r2SCAN run on orthorhombic Ag3PdF6 (space group Fmmm, no. 69) finished: site-averaged Pd spin moment (incl. induced contributions) = 1 Bohr magnetons
r2SCAN run on tetragonal MoPt12Ga3 (space group P4/mmm, no. 123) finished: site-averaged Mo spin moment (incl. induced contributions) = 0.64 Bohr magnetons
r²SCAN+U run on InTaVO6 (space group C2/c) finished: site-averaged V spin moment (incl. induced contributions) = 1 Bohr magnetons
r2SCAN run on monoclinic CuP3O9 (space group Cc, no. 9) finished: site-averaged Cu spin moment (incl. induced contributions) = 2 Bohr magnetons
r²SCAN+rVV10 run on rhombohedral chromium silicon telluride (space group R-3, no. 148) finished: site-averaged Cr spin moment (incl. induced contributions) = 3 Bohr magnetons
r²SCAN+rVV10 run on monoclinic KGeVTe3 (space group P2_1/m, no. 11) finished: site-averaged V spin moment (incl. induced contributions) = 2 Bohr magnetons
r²SCAN+U run on RbMn(NO2)3 (space group R3) finished: site-averaged Mn spin moment (incl. induced contributions) = 5 Bohr magnetons
r2SCAN run on V2MoIn (space group P4/mmm) finished: site-averaged V spin moment (incl. induced contributions) = 0.73 Bohr magnetons